Calculated properties

RPBE at r²SCAN's lattice gives a hydrogen interstitial next to yttrium incorporated on the aluminum sublattice in aluminum nitride (AlN) (charge state -1, Cs symmetry) a mean H–Al distance (defect H to 2 Al neighbours) of 1.781 angstrom.